Formula, Space group, System, Theory, Result
magnesium metastannate, Cmcm, -, r²SCAN, density 5.865 g/cm³; mean distance to the nearest neighbour 2.062 Å; lattice constant a 2.997 Å; lattice constant b 9.772 Å; lattice constant c 7.386 Å; mean distance from the Sn site to its 6 nearest neighbours 2.075 Å
AuRh7, Fm-3m, +2.4% uniaxial strain along [110], r²SCAN, density 13.31 g/cm³; mean distance to the nearest neighbour 2.709 Å; shortest distance from Rh to its first shell of neighbours 2.709 Å; longest distance from Rh to its first shell of neighbours 2.781 Å; mean transverse strain -0.693 %
Mo2CrNbN4, P-3m1, -, r²SCAN, density 8.371 g/cm³; mean distance to the nearest neighbour 2.127 Å; lattice constant a 2.846 Å; lattice constant c 11.11 Å; mean distance from the Nb site to its 6 nearest neighbours 2.266 Å
SbGa3P2As2, R3m, -, r²SCAN, density 4.731 g/cm³; mean distance to the nearest neighbour 2.442 Å; lattice constant a 3.916 Å; lattice constant c 43.02 Å; mean distance from the Sb site to its 4 nearest neighbours 2.825 Å
MgWCo4Ga2, P4/mmm, -, r²SCAN, density 9.736 g/cm³; mean distance to the nearest neighbour 2.508 Å; lattice constant a 4.145 Å; lattice constant c 5.790 Å; mean distance from the W site to its 8 nearest neighbours 2.487 Å
Ta2Si6C7Ge, R3m, -, r²SCAN, density 5.802 g/cm³; mean distance to the nearest neighbour 1.944 Å; lattice constant a 3.206 Å; lattice constant c 66.30 Å; mean distance from the Ta site to its 4 nearest neighbours 2.075 Å
HfPd, P4/nmm, -, r²SCAN, density 13.02 g/cm³; mean distance to the nearest neighbour 2.749 Å; lattice constant a 3.402 Å; lattice constant c 6.279 Å; mean distance from the Hf site to its 14 nearest neighbours 3.098 Å
Ag8In3Bi, R3m, -, r²SCAN, density 9.595 g/cm³; mean distance to the nearest neighbour 2.930 Å; mean distance from the Bi site to its 16 nearest neighbours 3.322 Å
La2ScInN, P4/mmm, -, r²SCAN, density 6.182 g/cm³; mean distance to the nearest neighbour 2.626 Å; lattice constant a 5.190 Å; lattice constant c 4.503 Å; mean distance from the La site to its 2 nearest neighbours 2.595 Å
TiNb4Mo, F-43m, -, r²SCAN, density 7.859 g/cm³; mean distance to the nearest neighbour 2.834 Å; lattice constant a 7.581 Å; mean distance from the Nb site to its 6 nearest neighbours 2.680 Å
Hf2TaWCr8, P-4m2, -, r²SCAN, density 11.32 g/cm³; mean distance to the nearest neighbour 2.584 Å; lattice constant a 4.906 Å; lattice constant c 6.934 Å; mean distance from the W site to its 16 nearest neighbours 2.902 Å
CdMoF6, P6_3/mmc, -, r²SCAN, density 4.258 g/cm³; mean distance to the nearest neighbour 2.021 Å; lattice constant a 5.316 Å; lattice constant c 10.27 Å; mean distance from the Cd site to its 12 nearest neighbours 3.022 Å
Ta2VPd12, I4/m, -, r²SCAN, density 12.46 g/cm³; mean distance to the nearest neighbour 2.730 Å; lattice constant a 6.256 Å; lattice constant c 11.51 Å; mean distance from the Ta site to its 12 nearest neighbours 2.767 Å
ZrRh6Ga, P4/mmm, -, r²SCAN, density 11.10 g/cm³; mean distance to the nearest neighbour 2.693 Å; lattice constant a 5.496 Å; lattice constant c 3.854 Å; mean distance from the Zr site to its 12 nearest neighbours 2.771 Å
Ba2GeTe3, P-3m1, -, HSE, density 5.374 g/cm³; mean distance to the nearest neighbour 3.299 Å; lattice constant a 4.727 Å; lattice constant c 11.66 Å; mean distance from the Ge site to its 6 nearest neighbours 3.139 Å
LaCu2Ga2, P4/nmm, -, GGA-PBEsol, density 7.557 g/cm³; mean distance to the nearest neighbour 2.603 Å; lattice constant a 4.238 Å; lattice constant c 9.920 Å; mean distance from the La site to its 16 nearest neighbours 3.247 Å